First-principles data

## indium gallium zinc oxide (space group R3m, rhombohedral), phosphorus on the gallium site (P_Ga), ordered model, q = +2
HSE06 (partly with r²SCAN force constants) + T-matrix results
remark: not checked against measurements; the defect's scattering is probably a little low; a charged defect's resonance can depend on the cell's size; the real, disordered material conducts heat much less well
lowest resonant phonon-scattering frequency, sharp or broad, from the scattering phase shifts: 4.1 THz